First-principles data

According to r²SCAN+U, CoCd3Ca3O8 in #166 has a mean Bader basin volume V_Bader of Ca of 11.5 Å^3, a mean Bader basin volume V_Bader of Cd of 15.2 Å^3, a mean Bader basin volume V_Bader of Co of 7.1 Å^3 and a mean Bader basin volume V_Bader of O of 14.0 Å^3.

According to r²SCAN, Pt4Y3Si6 in #11 has a mean Bader basin volume V_Bader of Y of 14.8 Å^3, a mean Bader basin volume V_Bader of Pt of 25.1 Å^3 and a mean Bader basin volume V_Bader of Si of 14.1 Å^3.

According to r²SCAN, Ir8Mg in #139 has a mean Bader basin volume V_Bader of Mg of 4.7 Å^3 and a mean Bader basin volume V_Bader of Ir of 15.6 Å^3.

At the r²SCAN level, InZn5La12 in #71 shows a mean Bader basin volume V_Bader of La of 31.3 Å^3, a mean Bader basin volume V_Bader of Zn of 28.4 Å^3 and a mean Bader basin volume V_Bader of In of 45.3 Å^3.

At the r²SCAN+rVV10 level, CdI in #164 shows a mean Bader basin volume V_Bader of Cd of 28.3 Å^3 and a mean Bader basin volume V_Bader of I of 45.7 Å^3.

At the r²SCAN level, Ti2Rh3 in I4/mmm shows a mean Bader basin volume V_Bader of Ti of 9.0 Å^3 and a mean Bader basin volume V_Bader of Rh of 18.4 Å^3.

According to r²SCAN+U, InCeSrCl6 in #163 has a mean Bader basin volume V_Bader of Sr of 19.2 Å^3, a mean Bader basin volume V_Bader of Ce of 20.3 Å^3, a mean Bader basin volume V_Bader of In of 33.6 Å^3 and a mean Bader basin volume V_Bader of Cl of 38.0 Å^3.

According to r²SCAN, NiAg3Au12 in P4/mmm has a mean Bader basin volume V_Bader of Ni of 11.6 Å^3, a mean Bader basin volume V_Bader of Ag of 15.1 Å^3 and a mean Bader basin volume V_Bader of Au of 18.0 Å^3.

According to r²SCAN+U, Sr2DyCu2GaO7 in Ima2 has a mean Bader basin volume V_Bader of Sr of 16.4 Å^3, a mean Bader basin volume V_Bader of Dy of 12.7 Å^3, a mean Bader basin volume V_Bader of Cu of 9.6 Å^3, a mean Bader basin volume V_Bader of Ga of 9.6 Å^3 and a mean Bader basin volume V_Bader of O of 13.4 Å^3.

According to r²SCAN, Ni9CoZr2 in #123 has a mean Bader basin volume V_Bader of Zr of 11.9 Å^3, a mean Bader basin volume V_Bader of Co of 10.7 Å^3 and a mean Bader basin volume V_Bader of Ni of 12.3 Å^3.

At the r²SCAN+rVV10 level, IrLa4TeS2 in #10 shows a mean Bader basin volume V_Bader of La of 22.8 Å^3, a mean Bader basin volume V_Bader of Ir of 35.0 Å^3, a mean Bader basin volume V_Bader of Te of 38.6 Å^3 and a mean Bader basin volume V_Bader of S of 29.9 Å^3.

According to r²SCAN, SnAu2Pd8 in #12 has a mean Bader basin volume V_Bader of Pd of 15.4 Å^3, a mean Bader basin volume V_Bader of Au of 17.4 Å^3 and a mean Bader basin volume V_Bader of Sn of 14.9 Å^3.

According to r²SCAN, Zn3MgCa3 in #11 has a mean Bader basin volume V_Bader of Ca of 21.5 Å^3, a mean Bader basin volume V_Bader of Mg of 11.1 Å^3 and a mean Bader basin volume V_Bader of Zn of 38.3 Å^3.

According to r²SCAN+rVV10, Bi3Hf4Te in #59 has a mean Bader basin volume V_Bader of Hf of 18.1 Å^3, a mean Bader basin volume V_Bader of Bi of 33.5 Å^3 and a mean Bader basin volume V_Bader of Te of 32.8 Å^3.

According to r²SCAN, Ba8Pt2Au3 in C2/m has a mean Bader basin volume V_Bader of Ba of 42.6 Å^3, a mean Bader basin volume V_Bader of Pt of 45.0 Å^3 and a mean Bader basin volume V_Bader of Au of 46.6 Å^3.

According to r²SCAN+rVV10, AgCsBrF in #186 has a mean Bader basin volume V_Bader of Cs of 36.7 Å^3, a mean Bader basin volume V_Bader of Ag of 24.8 Å^3, a mean Bader basin volume V_Bader of Br of 35.5 Å^3 and a mean Bader basin volume V_Bader of F of 17.5 Å^3.

According to r²SCAN, TiZrO4 in #18 has a mean Bader basin volume V_Bader of Zr of 10.0 Å^3, a mean Bader basin volume V_Bader of Ti of 7.1 Å^3 and a mean Bader basin volume V_Bader of O of 12.8 Å^3.

At the r²SCAN level, Rh3Y4Si in #25 shows a mean Bader basin volume V_Bader of Y of 16.1 Å^3, a mean Bader basin volume V_Bader of Rh of 27.6 Å^3 and a mean Bader basin volume V_Bader of Si of 25.2 Å^3.

According to r²SCAN, CuSr2F6 in #64 has a mean Bader basin volume V_Bader of Sr of 16.2 Å^3, a mean Bader basin volume V_Bader of Cu of 11.1 Å^3 and a mean Bader basin volume V_Bader of F of 15.0 Å^3.

According to r²SCAN, IrNi5 in #8 has a mean Bader basin volume V_Bader of Ni of 10.5 Å^3 and a mean Bader basin volume V_Bader of Ir of 15.4 Å^3.

At the r²SCAN+U level, BaGaUO5 in C2/c shows a mean Bader basin volume V_Bader of Ba of 24.9 Å^3, a mean Bader basin volume V_Bader of Ga of 9.5 Å^3, a mean Bader basin volume V_Bader of U of 15.4 Å^3 and a mean Bader basin volume V_Bader of O of 16.2 Å^3.

At the r²SCAN level, SnLa3C in #221 shows a mean Bader basin volume V_Bader of La of 25.1 Å^3, a mean Bader basin volume V_Bader of Sn of 49.1 Å^3 and a mean Bader basin volume V_Bader of C of 18.0 Å^3.

At the r²SCAN+rVV10 level, Cs6Pb2O5 in P-1 shows a mean Bader basin volume V_Bader of Cs of 35.4 Å^3, a mean Bader basin volume V_Bader of Pb of 32.2 Å^3 and a mean Bader basin volume V_Bader of O of 17.3 Å^3.

At the r²SCAN level, Ta3PaO10 in #70 shows a mean Bader basin volume V_Bader of Pa of 16.5 Å^3, a mean Bader basin volume V_Bader of Ta of 9.0 Å^3 and a mean Bader basin volume V_Bader of O of 14.6 Å^3.

According to r²SCAN, Ba2ZnS2F2 in P-4m2 has a mean Bader basin volume V_Bader of Ba of 23.9 Å^3, a mean Bader basin volume V_Bader of Zn of 13.5 Å^3, a mean Bader basin volume V_Bader of S of 30.7 Å^3 and a mean Bader basin volume V_Bader of F of 14.4 Å^3.

According to r²SCAN, Al6GaAg5 in #12 has a mean Bader basin volume V_Bader of Ag of 20.5 Å^3, a mean Bader basin volume V_Bader of Ga of 19.3 Å^3 and a mean Bader basin volume V_Bader of Al of 12.8 Å^3.

At the r²SCAN+rVV10 level, InMgAg2Se4 in #82 shows a mean Bader basin volume V_Bader of Ag of 23.1 Å^3, a mean Bader basin volume V_Bader of Mg of 6.9 Å^3, a mean Bader basin volume V_Bader of In of 21.1 Å^3 and a mean Bader basin volume V_Bader of Se of 34.9 Å^3.

At the r²SCAN level, GaNi4Hf in #216 shows a mean Bader basin volume V_Bader of Hf of 12.8 Å^3, a mean Bader basin volume V_Bader of Ni of 12.2 Å^3 and a mean Bader basin volume V_Bader of Ga of 13.9 Å^3.

According to r²SCAN, ZrSi2 in P6222 has a mean Bader basin volume V_Bader of Zr of 13.8 Å^3 and a mean Bader basin volume V_Bader of Si of 18.1 Å^3.

According to r²SCAN, CrAu14In in Amm2 has a mean Bader basin volume V_Bader of Cr of 11.8 Å^3, a mean Bader basin volume V_Bader of Au of 18.2 Å^3 and a mean Bader basin volume V_Bader of In of 15.5 Å^3.

At the r²SCAN+U level, MnZnAc2O6 in #12 shows a mean Bader basin volume V_Bader of Zn of 7.9 Å^3, a mean Bader basin volume V_Bader of Mn of 6.5 Å^3, a mean Bader basin volume V_Bader of Ac of 19.7 Å^3 and a mean Bader basin volume V_Bader of O of 11.6 Å^3.

According to r²SCAN, Mn5Ru in C2/m has a mean Bader basin volume V_Bader of Mn of 13.1 Å^3 and a mean Bader basin volume V_Bader of Ru of 19.0 Å^3.